Computed values

RbPb2F5 [I4/mcm] by r²SCAN+rVV10 => net magnetic moment μ 0.00 μB/atom
Ti<sub>2</sub>SbS [P6<sub>3</sub>/mmc] by DFT (PBE) => net magnetic moment μ 0.00 μB/atom
Eu(PF<sub>6</sub>)Cl [R3m] by r²SCAN+rVV10 (remark: the magnetic order is undecided) => net magnetic moment μ 0.78 μB/atom
PmAg5Zn [P42/mmc] by DFT (PBEsol) (remark: 4f moments left out) => net magnetic moment μ 0.00 μB/atom
KCoMnF<sub>7</sub> [C2/c] by r²SCAN+U => net magnetic moment μ 0.00 μB/atom
LaGd<sub>2</sub>Au<sub>2</sub>In [P-3m1] by DFT (r2SCAN) => net magnetic moment μ 0.00 μB/atom
NaCaGaH<sub>6</sub> [F-43m] by DFT (r2SCAN) => net magnetic moment μ 0.00 μB/atom
RbSrBi [P-6m2] by DFT (r2SCAN) => net magnetic moment μ 0.00 μB/atom